Simulation summary

When a 2D slab of SnSe2 (biaxially strained in plane by +6%) is calculated with DFT (PBEsol), the EA is 5.49 eV.
When Cr2Nb2CN [P4mm] (-3% uniaxial deformation along [100]) is calculated with DFT (PBEsol), the average volume per atom is 10.9 Å^3/atom.
When a sheet of Ga2NCl is calculated with DFT (PBE), the EA is 3.57 eV.
We ran WC on Fe2RuBiO6 [R3] and found that its magnetic moment per atom is 0.10 μB per atom.
When SnHfO4 [Cmmm] is calculated with DFT-LDA, the average volume per atom is 12.0 Å^3/atom.
We ran r2SCAN meta-GGA on D022 VAl3 [I4/mmm] (+1.2% biaxial strain in the (001) plane) and found that its average volume per atom is 14.7 Å^3/atom.
We ran LDA+U on ordered CuIn0.5Al0.5O2 [R-3m] (remark: doubtful) and found that its reciprocal of the direction-averaged inverse hole effective mass is 2.391 mₑ.
When BiKS2 [Cmmm] (67% unlike-species pairs, P2/m ordering) is calculated with DFT (PBEsol), the crystal density is 5.190 g/cm^3 and the mean nearest-neighbour (NN) spacing is 2.851 Å.